Computed values

Q: What does dielectric-dependent range-separated hybrid r²SCAN give for (Cr_MoV_S) pair in suspended monolayer 2H-MoS2?
A: The equilibrium charge state at midgap is 0.00 e, the q_max (stable charge states) is 1 e and the q_min (stable charge states) is -1 e.